Calculated properties

CaPbAg2Bi2 (Cm)
functional: DFT-PBEsol
ρ: 9.338 g cm⁻³
average nearest-neighbor distance ⟨dNN⟩: 2.994 Å
average distance between Ca and its 14 nearest neighbours: 3.453 Å
average distance between Pb and its 14 nearest neighbours: 3.476 Å

Mg2ZnNiO4 (Pm)
functional: DFT-r2SCAN
ρ: 4.204 g cm⁻³
average nearest-neighbor distance ⟨dNN⟩: 1.964 Å
average distance between Zn and its 4 nearest neighbours: 1.984 Å
average distance between Ni and its 4 nearest neighbours: 1.970 Å

MgZn5GeO8 (Immm)
functional: DFT-PBEsol
ρ: 5.982 g cm⁻³
average nearest-neighbor distance ⟨dNN⟩: 2.024 Å
cell length a: 6.007 Å
lattice parameter b: 6.008 Å
unit-cell parameter c: 8.488 Å
average distance between Mg and its 6 nearest neighbours: 2.116 Å

LiAgCuTaTe4 (P222)
functional: DFT-PBEsol
ρ: 6.062 g cm⁻³
average nearest-neighbor distance ⟨dNN⟩: 2.617 Å
cell length a: 5.893 Å
lattice parameter b: 6.185 Å
unit-cell parameter c: 6.536 Å
average distance between Ag and its 4 nearest neighbours: 2.739 Å

Ta5NbC3Se6 (Cm)
functional: r2SCAN+D3(BJ)
ρ: 9.652 g cm⁻³
average nearest-neighbor distance ⟨dNN⟩: 2.379 Å
cell length a: 5.752 Å
lattice parameter b: 9.963 Å
unit-cell parameter c: 9.251 Å
angle β between the conventional lattice vectors a and c: 102.0 deg

IrRh2S8 (P-1)
functional: DFT-r2SCAN
ρ: 5.917 g cm⁻³
average nearest-neighbor distance ⟨dNN⟩: 2.185 Å
cell length a: 5.676 Å
lattice parameter b: 5.688 Å
unit-cell parameter c: 5.690 Å
average distance between Ir and its 6 nearest neighbours: 2.383 Å

Sc3Zn4Sn2 (P-62m)
functional: DFT-r2SCAN
ρ: 6.161 g cm⁻³
average nearest-neighbor distance ⟨dNN⟩: 2.719 Å
cell length a: 6.813 Å
unit-cell parameter c: 4.249 Å
average distance between Sn and its 9 nearest neighbours: 2.869 Å

ordered Pd2NiSi3.5Ge0.5 (Cm)
functional: DFT-r2SCAN
ρ: 6.421 g cm⁻³
average nearest-neighbor distance ⟨dNN⟩: 2.362 Å
cell length a: 17.67 Å
lattice parameter b: 3.743 Å
unit-cell parameter c: 6.385 Å
angle β between the conventional lattice vectors a and c: 95.64 deg

Mo2As2P (Imm2)
functional: DFT-r2SCAN
ρ: 7.254 g cm⁻³
average nearest-neighbor distance ⟨dNN⟩: 2.393 Å
cell length a: 3.397 Å
lattice parameter b: 17.09 Å
unit-cell parameter c: 5.880 Å
average distance between P and its 4 nearest neighbours: 2.378 Å

PbGeAs4Te8 (Cm)
functional: r2SCAN+rVV10
ρ: 6.432 g cm⁻³
average nearest-neighbor distance ⟨dNN⟩: 2.775 Å
cell length a: 27.87 Å
lattice parameter b: 4.128 Å
unit-cell parameter c: 7.202 Å
angle β between the conventional lattice vectors a and c: 94.37 deg

H4MnSOCl2 (C2)
functional: r2SCAN+D3(BJ)
ρ: 2.242 g cm⁻³
average nearest-neighbor distance ⟨dNN⟩: 1.523 Å
cell length a: 7.006 Å
lattice parameter b: 10.41 Å
unit-cell parameter c: 3.624 Å
angle β between the conventional lattice vectors a and c: 94.51 deg

ordered Zr0.5Ti1.5Si (Fmm2)
functional: DFT-r2SCAN
ρ: 4.892 g cm⁻³
average nearest-neighbor distance ⟨dNN⟩: 2.619 Å
average distance between Zr and its 15 nearest neighbours: 3.049 Å
average distance between Ti and its 15 nearest neighbours: 3.043 Å

Li2InSbSe4 (I-4m2)
functional: DFT-PBEsol
ρ: 5.420 g cm⁻³
average nearest-neighbor distance ⟨dNN⟩: 2.764 Å
cell length a: 5.574 Å
unit-cell parameter c: 11.17 Å
average distance between In and its 6 nearest neighbours: 2.770 Å
average distance between Sb and its 6 nearest neighbours: 2.794 Å

Mn4Co8Sn3Pb (Pm-3m)
functional: DFT-PBEsol
ρ: 10.00 g cm⁻³
average nearest-neighbor distance ⟨dNN⟩: 2.549 Å
cell length a: 5.927 Å
average distance between Sn and its 8 nearest neighbours: 2.555 Å
average distance between Pb and its 8 nearest neighbours: 2.601 Å

CoNiCu3 (Imm2)
functional: DFT-r2SCAN
ρ: 9.165 g cm⁻³
average nearest-neighbor distance ⟨dNN⟩: 2.474 Å
average distance between Co and its 12 nearest neighbours: 2.501 Å
average distance between Ni and its 12 nearest neighbours: 2.499 Å

Lu2Sc2HfN4 (Cm)
functional: DFT-r2SCAN
ρ: 9.080 g cm⁻³
average nearest-neighbor distance ⟨dNN⟩: 2.206 Å
cell length a: 10.30 Å
lattice parameter b: 4.644 Å
unit-cell parameter c: 7.282 Å
angle β between the conventional lattice vectors a and c: 134.9 deg

RuRhCo2Ni (Cm)
functional: DFT-r2SCAN
ρ: 10.41 g cm⁻³
average nearest-neighbor distance ⟨dNN⟩: 2.526 Å
cell length a: 8.055 Å
lattice parameter b: 3.669 Å
unit-cell parameter c: 5.697 Å
angle β between the conventional lattice vectors a and c: 133.9 deg

MoSSe (Pnnm)
functional: HSE06+D3
ρ: 6.063 g cm⁻³
average nearest-neighbor distance ⟨dNN⟩: 2.419 Å
cell length a: 5.524 Å
unit-cell parameter c: 3.198 Å
average distance between Mo and its 6 nearest neighbours: 2.443 Å

Li4NbSnF12 (C2/m)
functional: DFT-r2SCAN
ρ: 4.070 g cm⁻³
average nearest-neighbor distance ⟨dNN⟩: 1.987 Å
cell length a: 10.38 Å
lattice parameter b: 8.498 Å
unit-cell parameter c: 4.901 Å
angle β between the conventional lattice vectors a and c: 118.1 deg

Au5In (R32)
functional: DFT-r2SCAN
ρ: 16.77 g cm⁻³
average nearest-neighbor distance ⟨dNN⟩: 2.902 Å
cell length a: 5.043 Å
unit-cell parameter c: 14.83 Å
average distance between Au and its 12 nearest neighbours: 2.950 Å

K2ICl (P4/mmm)
functional: DFT-r2SCAN
ρ: 2.578 g cm⁻³
average nearest-neighbor distance ⟨dNN⟩: 3.382 Å
average distance between Cl and its 6 nearest neighbours: 3.383 Å
average distance between I and its 6 nearest neighbours: 3.383 Å

Ba4Ru4As3PF4 (I4mm)
functional: DFT-r2SCAN
ρ: 6.572 g cm⁻³
average nearest-neighbor distance ⟨dNN⟩: 2.490 Å
cell length a: 5.904 Å
unit-cell parameter c: 18.63 Å
average distance between P and its 4 nearest neighbours: 2.312 Å
average distance between As and its 4 nearest neighbours: 2.443 Å

Ir2RhSn4 (P1)
functional: DFT-PBEsol
ρ: 11.60 g cm⁻³
average nearest-neighbor distance ⟨dNN⟩: 2.662 Å
average distance between Rh and its 8 nearest neighbours: 2.750 Å
average distance between Ir and its 8 nearest neighbours: 2.743 Å

Hf3ZrTaS6Se4 (Cm)
functional: r2SCAN+D3(BJ)
ρ: 6.368 g cm⁻³
average nearest-neighbor distance ⟨dNN⟩: 2.542 Å
cell length a: 31.40 Å
lattice parameter b: 3.618 Å
unit-cell parameter c: 6.041 Å
angle β between the conventional lattice vectors a and c: 90.47 deg